* non-crystalline WO3 bearing 4.1 surface OH per nm² to mimic the native oxide of W metal in comparison with non-crystalline SiO2 bearing 4.1 surface OH per nm², initial uptake of bis(cyclopentadienyl)ruthenium with no inhibitor, 10 Pa precursor partial pressure: transition-state theory on rev-vdW-DF2//r2SCAN+rVV10 (no better than guessing on published processes) (remark: this method missed its lab check on sticking probabilities; first steps on ideal surfaces, not a film's selectivity; one patch of a glass that a learned potential made; the slab has a lower form; this approach missed its lab check on selectivity; uptake on oxidised W is rough) log10 of the uptake rate on oxidised W over that on SiO2 (150 °C) 10.3, log10 of the uptake rate on oxidised W over that on SiO2 (250 °C) 7.5, log10 of the uptake rate on oxidised W over that on SiO2 (350 °C) 5.6